First-principles data

PBEsol on HSE06 geometries gives an Y substitutional on Al next to an Y substitutional on Al (Y_Al–Y_Al) in aluminum nitride (AlN) (charge -1, spin 1/2, about Cs symmetry, nucleus: Al with 4 N at 1.85 to 1.90 Å, 3.18 Å from the atom with the most spin, mean of 2 alike) a quadrupole coupling eQVzz/h of ²⁷Al of -2.42 MHz and a net spin on the atom (in its Voronoi cell) of 0.006 electrons.

PBEsol on HSE06 geometries predicts that a Ga substitutional on Al next to a Mg substitutional on Al (Ga_Al–Mg_Al) in sapphire (alumina) (charge +1, spin 1, about C1 symmetry, nucleus: Al with 6 O at 1.82 to 1.99 Å, 6.59 Å from the atom with the most spin) has a quadrupole coupling eQVzz/h of ²⁷Al of -2.85 MHz and a net spin on the atom (in its Voronoi cell) of -0.004 electrons.